Computed values

- InGa5Se5S in Cm: PET-OMAD-S+D3(BJ) (machine-learned potential) lowest zone-center optical phonon frequency (negative if imaginary) 48.82 cm⁻¹
- Fe<sub>3</sub>CoSn<sub>8</sub> in P422: GGA-PBEsol (remark: not the ground state; doubtful: the cell isn't fully relaxed) bulk modulus B 104 GPa
- Hf<sub>4</sub>CN in I-4m2: GGA-PBEsol basal-plane resistivity scaling figure of merit (ρ<sub>0λ</sub>) 17.07 10⁻¹⁶ Ω m², c-axis resistivity scaling figure of merit (ρ<sub>0λ</sub>) 15.62 10⁻¹⁶ Ω m², Poisson's ratio from the Hill-averaged bulk and shear moduli 0.249, v<sub>L</sub> (polycrystal) 4.986 km/s, shear sound speed (polycrystalline) 2.883 km/s, Debye temperature from elastic constants 380.4 K
- Ti<sub>2</sub>MoAu in P4/mmm: GGA-PBEsol lowest zone-center optical phonon frequency (negative if imaginary) 120.2 cm⁻¹, 300 K lattice-scattering resistivity in the basal plane 26.99 micro-ohm cm, phonon resistivity ρ<sub>ph</sub> parallel to c at T = 300 K 25.71 micro-ohm cm, λ 0.506, mean free path of electrons at 300 K 4.339 nm